Computed values

* HfCu₂Bi₂O₄S₂ (I4/mmm, tetragonal): DFT-r2SCAN average Bader charge of Bi 1.83 e, average Bader charge of Cu 0.46 e, average Bader charge of Hf 2.77 e, average Bader charge of O -1.32 e, average Bader charge of S -1.04 e
* RhCa₂Ba (Cmcm, orthorhombic): DFT-r2SCAN average Bader charge of Ba 0.77 e, average Bader charge of Ca 0.89 e, average Bader charge of Rh -2.56 e
* Hf5Zn4Al (P4/mmm): DFT-r2SCAN average Bader charge of Hf 0.97 e, average Bader charge of Zn -1.03 e, average Bader charge of Al -0.76 e
* In₂AgBa₃ (Cmmm, orthorhombic): DFT-r2SCAN average Bader charge of Ba 1.11 e, average Bader charge of Ag -1.16 e, average Bader charge of In -1.09 e
* Sn₆NiDy₂ (Cmmm, orthorhombic): DFT-r2SCAN average Bader charge of Dy 1.44 e, average Bader charge of Ni -0.53 e, average Bader charge of Sn -0.39 e
* Sr2US4 (Pbam): r2SCAN+rVV10 average Bader charge of Sr 1.54 e, average Bader charge of U 2.14 e, average Bader charge of S -1.30 e
* Ca2Pt3Ge (R-3m): DFT-r2SCAN average Bader charge of Ca 1.39 e, average Bader charge of Pt -0.97 e, average Bader charge of Ge 0.14 e
* In₃Rh₄Sc (I4/mmm, tetragonal): DFT-r2SCAN average Bader charge of Sc 1.61 e, average Bader charge of Rh -0.84 e, average Bader charge of In 0.59 e
* Mn₄Nb₃Hf (P4/mmm, tetragonal): DFT-r2SCAN average Bader charge of Hf 1.21 e, average Bader charge of Nb 0.68 e, average Bader charge of Mn -0.81 e
* antimony sulfochloride (Pnma, orthorhombic): r2SCAN+rVV10 average Bader charge of Sb 1.42 e, average Bader charge of S -0.79 e, average Bader charge of Cl -0.63 e
* ZrScLa₂Sb₄ (P2/m, monoclinic): r2SCAN+rVV10 average Bader charge of La 1.51 e, average Bader charge of Sc 1.58 e, average Bader charge of Zr 1.58 e, average Bader charge of Sb -1.55 e
* Sr2AlSn3 (Cm): DFT-r2SCAN average Bader charge of Sr 1.32 e, average Bader charge of Al 0.37 e, average Bader charge of Sn -1.01 e
* Fe₃V₂Ge₂ (R3m, rhombohedral): DFT-r2SCAN average Bader charge of V 1.06 e, average Bader charge of Fe -0.48 e, average Bader charge of Ge -0.34 e
* Sc₂Si₃ (Fdd2, orthorhombic): DFT-r2SCAN average Bader charge of Sc 1.44 e, average Bader charge of Si -0.96 e
* potassium trifluorostannate(II) (P-1, triclinic): DFT-r2SCAN average Bader charge of K 0.90 e, average Bader charge of Sn 1.52 e, average Bader charge of F -0.81 e
* SnPd₅Sc (P4/mmm, tetragonal): DFT-r2SCAN average Bader charge of Sc 1.67 e, average Bader charge of Pd -0.48 e, average Bader charge of Sn 0.75 e
* AgRuO3 (Pmmm): DFT-r2SCAN average Bader charge of Ag 0.82 e, average Bader charge of Ru 1.99 e, average Bader charge of O -0.93 e
* Ag2CuZnF6 (P21/c): r2SCAN+U average Bader charge of Ag 0.80 e, average Bader charge of Cu 1.44 e, average Bader charge of Zn 1.52 e, average Bader charge of F -0.76 e
* YPbTlBr₆ (P-31c, trigonal): r2SCAN+rVV10 average Bader charge of Tl 0.73 e, average Bader charge of Pb 1.22 e, average Bader charge of Y 2.09 e, average Bader charge of Br -0.67 e
* TaNiIrZn (I-4m2): DFT-r2SCAN average Bader charge of Ta 1.46 e, average Bader charge of Ni -0.27 e, average Bader charge of Ir -1.39 e, average Bader charge of Zn 0.20 e
* C₂H₈NO₅P (P2₁/c, monoclinic): r2SCAN+rVV10 average Bader charge of C 0.52 e, average Bader charge of H 0.44 e, average Bader charge of P 3.66 e, average Bader charge of O -1.41 e, average Bader charge of N -1.19 e
* PuY₃K₃Se₈ (R-3m, rhombohedral): r2SCAN+rVV10 average Bader charge of K 0.81 e, average Bader charge of Y 1.97 e, average Bader charge of Pu 1.84 e, average Bader charge of Se -1.27 e
* Tc₃CsSe₄Br₂ (P2₁/c, monoclinic): r2SCAN+rVV10 average Bader charge of Cs 0.85 e, average Bader charge of Tc 0.72 e, average Bader charge of Se -0.47 e, average Bader charge of Br -0.57 e
* bismuth orthoborate (P2₁/c, monoclinic): DFT-r2SCAN average Bader charge of Bi 2.05 e, average Bader charge of B 2.41 e, average Bader charge of O -1.49 e